DFT results

We ran DFT-r2SCAN on triclinic NbGaO$_4$ in P1 (P1-type order, 65% pairs of dissimilar atoms) and found that its energy relative to the C2/m order is 63.02 meV/atom. When tetragonal In$_4$GeBi$_2$Te in I$\bar{4}$2m (using the In$_4$GeSb$_2$Te cell parameters) is calculated with DFT-r2SCAN, the mean distance to the nearest neighbour is 2.706 Å and the mean distance from the Bi site to its 4 nearest neighbours is 2.857 Å. When monoclinic GaHg$_2$NaSe$_3$S in Cm is calculated with PET-OMat-S (machine-learned potential), the shear modulus (Hill average) is 12.01 GPa, the Young's modulus (Hill average) is 32.47 GPa, the Poisson's ratio (Hill average) is 0.352, the longitudinal speed of sound in a polycrystal is 3.064 km/s, the transverse speed of sound in a polycrystal is 1.464 km/s and the elastic Debye temperature is 160.9 K. When K2SrPbI6 in Fm-3m is calculated with DFT-PBEsol, the formation energy is -1.35 eV per atom. When thiourea (CH$_4$N$_2$S) in Pnma is calculated with B3PW91, the theoretical band gap is 4.93 eV. We ran DFT-r2SCAN on monoclinic In$_2$KAgO$_2$ in Cm and found that its density is 5.112 g/cm³, its mean distance to the nearest neighbour is 2.349 Å, its lattice constant a is 13.82 Å, its lattice constant b is 3.237 Å, its lattice constant c is 6.687 Å and its β of the conventional cell is 117.4 °. We ran DFT-HSE06 on monoclinic BeCd$_3$S$_2$Te$_2$ in Pm and found that its theoretical band gap is 1.28 eV. We ran rigid-ion Morse (force field) on rhombohedral Al$_2$Zn$_3$O$_6$ in R3m and found that its shear modulus (Hill average) is 39.92 GPa, its Young's modulus (Hill average) is 112.2 GPa, its elastic constant C11 is 252.6 GPa, its elastic constant C12 is 205.4 GPa, its elastic constant C13 is 134.0 GPa and its elastic constant C33 is 319.1 GPa. We ran TM on MgPt4PdSb in P4/mmm and found that its density of states within about 0.2 eV of the Fermi level is 0.370 states/eV per atom. We ran DFT-PBEsol on orthorhombic IrTiSi in Pnma and found that its reflectance at 589 nm is 51.54 %, its refractive index at 589 nm is 3.712, its extinction coefficient at 589 nm is 2.904, its refractive index at 193 nm is 1.887 and its extinction coefficient at 193 nm is 2.284. When orthorhombic ZnBe$_3$Te$_3$S in Imm2 (Cm-type order, 42% pairs of dissimilar atoms) is calculated with DFT (LDA) (remark: doubtful: it includes the strain energy of another functional's geometry), the formation energy is -0.47 eV per atom. We ran DFT-r2SCAN on Sr4Cr3O10 in I4/mmm (+0.8% biaxial strain in the (001) plane) (remark: not the ground state) and found that its magnetic moment is 0.35 μB per atom. We ran mBEEF on tetragonal AuCaAs in I4$_1$md and found that its density of states within about 0.2 eV of the Fermi level is 0.276 states/eV per atom and its energy relative to the P-6m2 structure is 41.09 meV/atom. When monoclinic benzene (C6H6) in P21/c (-3% biaxial strain in the (001) plane) is calculated with r2SCAN+D3(BJ)-ATM, the theoretical smallest direct gap is 4.664 eV. When HfCr3C2N2 in R-3m is calculated with HISS (remark: not the ground state), the theoretical band gap is 0.00 eV. We ran DFT (LDA) on tetragonal AlIr$_5$ in P4/mmm and found that its density of states within about 0.2 eV of the Fermi level is 1.155 states/eV per atom. We ran DFT-PBEsol on orthorhombic Ge$_4$SPoTe$_2$ in Fmm2 ((001) plane strained biaxially by +0.8%) and found that its theoretical smallest direct gap is 0.201 eV. We ran MACE-MPA-0 (machine-learned potential) on Sr2RuAlSe6 in Fm-3m and found that its lowest optical phonon at the zone centre (negative if imaginary) is -94.33 cm⁻¹. We ran MACE-MPA-0 (machine-learned potential) on orthorhombic GaBaBO$_4$ in Pnma and found that its volume is 13.1 Å³ per atom. When monoclinic ZnNaCsS$_2$ in C2/c is calculated with MACE-MPA-0+D3(BJ) (machine-learned potential) (remark: without LO-TO splitting), the highest zone-center phonon is 323 cm⁻¹. We ran DFT-PBEsol on monoclinic Sn$_2$PdCu$_3$Ag$_2$ in Pm and found that its formation energy is -0.09 eV per atom. We ran SevenNet-l3i5 (machine-learned potential) on cubic perovskite YbKF$_3$ in Pm$\bar{3}$m and found that its volume is 17.2 Å³ per atom. When a 2D sheet of ZrS$_2$ is calculated with DFT-PBEsol, the theoretical smallest direct gap is 1.625 eV. We ran DFT-HSE06 on trigonal ULi$_4$Na$_2$O$_6$ in P$\bar{3}$m1 and found that its theoretical smallest direct gap is 4.239 eV and its hole mass (harmonic mean over directions) is 3.083 m_e.